Calculations on Sr on Hf's site next to a vacancy of O in monoclinic HfO2 (P21/c) with HSE (remark: the host may rearrange around Sr_Hf–v_O(+2); a lower state of Sr_Hf–v_O(+2) may be missing; the host may rearrange around Sr_Hf(+2)) yield a binding energy (positive if they attract) (Fermi level at the host's own trapped hole's level) of 0.33 eV.